Relaxed structures from a DFT study of cleavage through a sheet of Mn on Cu sites in the (111) plane of Cu (Fm-3m); 18.09 Mn per nm² or 1 per primitive cell of the plane, neutral cell, cut between atomic planes 2.06 Å apart

They can include metastable forms, forms that only their symmetry keeps from distorting, and reference structures, such as a clean host or a free molecule. Many lattices were held, and may come from another functional. Learned potentials proposed many of the starting structures, and made any amorphous part.

A slab (6 Cu and 1 Mn atoms, net moment 3.9 μB), relaxed in r2SCAN with the first atom held:
7
Lattice="2.5267 0 0 1.2634 2.1882 0 0 0 24.9" pbc="T T F"
Cu 1.263 0.729 12.439
Cu 1.263 0.729 6.294
Cu 2.526 1.458 8.336
Cu 1.263 2.187 10.385
Cu 2.526 1.458 14.499
Cu 1.263 2.187 16.575
Mn 1.263 0.729 18.749

A periodic cell of the crystal with a sheet of the guest (6 Cu and 1 Mn atoms, net moment 3.6 μB), relaxed in r2SCAN with its height free:
7
Lattice="2.5267 0 0 1.2634 2.1882 0 -1.2634 0.7294 14.6667" pbc="T T T"
Cu 1.263 0.729 1.116
Cu 2.527 1.459 3.193
Cu 1.263 2.188 5.256
Cu 1.263 0.729 7.316
Cu 0 1.459 9.378
Cu 1.263 2.188 11.455
Mn 1.263 0.729 13.619
